{"formula": "non-crystalline AlF3", "case": "reaction Al* + 3 F* + 3 H(Me2amd)(g) → Al vacancy + Al(Me2amd)3(g) + 3 HF(g) (Me2amd = N,N'-dimethylacetamidinate) at a top Al atom (originally bonded to 5 F), 1.39 nm² cell", "xc": "r²SCAN+rVV10", "remark": "this method missed its lab check on which materials etch; one site of one small amorphous model", "overall reaction energy per atom removed [eV]": 5.33}